Simulation summary

When RuWVTa [P4mm, #99] (under uniaxial strain of -3% in the [110] direction) is calculated with HSE06, the lowest zone-center optical phonon frequency (negative if imaginary) is 106.1 cm^-1.

When IrBa<sub>2</sub>O<sub>4</sub> [I4/mmm, #139] (under uniaxial strain of -0.5% in the [110] direction) is calculated with PBEsol, the V/N is 14.9 Å³/atom.

When Mg3N2 [R-3c] (-0.5% uniaxial strain along [0001]) is calculated with r²SCAN, the mean ε<sub>trans</sub> is 0.093 %.

We ran r²SCAN on GaGeSb [P-3m1, #164] and found that its average DOS within approximately ±0.2 eV of the Fermi level is 0.051 states/eV per atom.